BEEF-vdW run on CoAl3 (P4/mmm) finished: elastic tensor component C13 = 69.59 GPa, elastic tensor component C33 = 149.6 GPa, elastic tensor component C44 = 9.35 GPa, Poisson's ratio (Voigt–Reuss–Hill average) = 0.373